* NiCu2 intermetallic [Immm], (1 1 0) face, 10.2 Å thin film: DFT-PBE (remark: doubtful) near-Fermi-level density of states (DOS, window half-width ≈ 0.2 eV) 0.655 states/eV per atom
* Ag (1 1 1), 9.4 Å thin film: SCC-DFTB (tight binding) near-Fermi-level density of states (DOS, window half-width ≈ 0.2 eV) 0.361 states/eV per atom
* MoPtNi intermetallic [Imm2], (1 0 0) face, 6.7 Å thin film: DFT-PBEsol near-Fermi-level density of states (DOS, window half-width ≈ 0.2 eV) 1.111 states/eV per atom
* hcp Hf [P63/mmc], (11-20) surface, 4.8 Å film: DFT-PBE near-Fermi-level density of states (DOS, window half-width ≈ 0.2 eV) 1.075 states/eV per atom
* tantalum carbide (Ta2C), (10-10) slab, thickness ≈ 8 Å, Nb substituted for the outermost Ta: DFT-PBE near-Fermi-level density of states (DOS, window half-width ≈ 0.2 eV) 0.786 states/eV per atom
* CoFe intermetallic [Cmmm], (1 0 0) face, 6.9 Å thin film: WC near-Fermi-level density of states (DOS, window half-width ≈ 0.2 eV) 1.077 states/eV per atom, spin polarization P close to the Fermi level -73.87 %, maximum site-projected spin moment 2.845 μB
* Al (0 0 1), 22.1 Å thin film: DFT (LDA) near-Fermi-level density of states (DOS, window half-width ≈ 0.2 eV) 0.387 states/eV per atom
* BaIn2SiGe [I4mm], (100) surface, 4.6 Å film: DFT-PBEsol (remark: doubtful) near-Fermi-level density of states (DOS, window half-width ≈ 0.2 eV) 0.334 states/eV per atom
* Hf2CO [R-3m]: DFT-PBEsol near-Fermi-level density of states (DOS, window half-width ≈ 0.2 eV) 0.263 states/eV per atom
* TiMo [Cmmm], (010) surface, 18.4 Å film: DFT-PBEsol near-Fermi-level density of states (DOS, window half-width ≈ 0.2 eV) 1.104 states/eV per atom
* cobalt nickel silicide (CoNi3Si4) [P21/m], (1 0 0) face, 7.7 Å thin film: DFT-PBE near-Fermi-level density of states (DOS, window half-width ≈ 0.2 eV) 0.477 states/eV per atom
* W3GeSi5 (0 1 0) [Fmm2], 20.5 Å thin film: r2SCAN+SOC near-Fermi-level density of states (DOS, window half-width ≈ 0.2 eV) 0.291 states/eV per atom
* Sc, (111) slab, around 8 Å in thickness: DFT-PBEsol near-Fermi-level density of states (DOS, window half-width ≈ 0.2 eV) 2.416 states/eV per atom
* W5Mo2 intermetallic [C2/m], (1 1 0) face, 12.9 Å thin film: vdW-DF-C09 near-Fermi-level density of states (DOS, window half-width ≈ 0.2 eV) 0.680 states/eV per atom
* L10 NiFe (1 1 0) [P4/mmm], 10.7 Å thin film: DFT-PBE near-Fermi-level density of states (DOS, window half-width ≈ 0.2 eV) 0.862 states/eV per atom, maximum site-projected spin moment 2.961 μB
* NbRu2Al intermetallic [Fm-3m]: DFT-PBE near-Fermi-level density of states (DOS, window half-width ≈ 0.2 eV) 0.071 states/eV per atom
* AuCuSn2 [Pnnm], (010) surface, 10.9 Å film: DFT-PBEsol near-Fermi-level density of states (DOS, window half-width ≈ 0.2 eV) 0.427 states/eV per atom
* L10 PdPt (1 1 0) [P4/mmm], 9.7 Å thin film: DFT-PBEsol near-Fermi-level density of states (DOS, window half-width ≈ 0.2 eV) 1.769 states/eV per atom
* palladium boride (Pd3B) [Pnma], (0 0 1) face, 4.8 Å thin film: r2SCAN+rVV10 near-Fermi-level density of states (DOS, window half-width ≈ 0.2 eV) 0.342 states/eV per atom
* Al4PBi2Sb [P3m1]: DFT-PBE near-Fermi-level density of states (DOS, window half-width ≈ 0.2 eV) 0.052 states/eV per atom
* FeB-type TiB (0 1 0), 7.6 Å thin film: DFT-PBEsol near-Fermi-level density of states (DOS, window half-width ≈ 0.2 eV) 0.625 states/eV per atom
* Pt2SSe3 [P2/m], sheet, 2 layers: r2SCAN+rVV10 (remark: doubtful) near-Fermi-level density of states (DOS, window half-width ≈ 0.2 eV) 0.101 states/eV per atom
* L12 MnPt3 (1 1 1), 11.2 Å thin film: DFT-PBEsol (remark: doubtful) near-Fermi-level density of states (DOS, window half-width ≈ 0.2 eV) 0.927 states/eV per atom
* NiAs-type IrSn [P63/mmc], (10-10) surface, 6.9 Å film: DFT-r2SCAN near-Fermi-level density of states (DOS, window half-width ≈ 0.2 eV) 0.437 states/eV per atom